Computed values

cubic O3Y2 (Ia-3, no. 206), Sn_Y, on the 8a site with 6 O neighbours at a mean 2.28 Å | G₀W₀@r2SCAN + r2SCAN relaxation energies (remark: the host's gap may be too narrow; not converged with the cell's size; not checked against measurements) | transition level above valence band (+1/-1) 4.28 eV